First-principles data

Q: What does DFT-PBEsol give for triclinic CdZnPt₂F₁₂ (space group P1̄, no. 2)?
A: The cell volume per atom is 12.7 Å^3/atom.

Task: estimate the SevenNet-l3i5 (machine-learned potential) result for tetragonal Pt₂Cu₂Al (space group I4/mmm, no. 139) (remark: doubtful: it relaxed to a cell whose proportions differ from the given one's by over 8%).
Answer: formation energy per atom -0.59 eV per atom

Q: What does GFN1-xTB (tight binding) give for CoNi2Si6 (space group P-3m1) (+2.4% uniaxial strain along [0001])?
A: The E_strain is 3.099 meV per atom and the σ_uniaxial (tensile > 0) is 2.266 GPa.

Task: estimate the DFT-PBEsol result for TaH2 (space group Fm-3m).
Answer: theoretical density 13.40 g/cm3, nearest-neighbor distance averaged over all atoms 1.945 Å, cell parameter a 4.493 Å and ⟨d⟩ from the Ta site to its 8 NNs 1.945 Å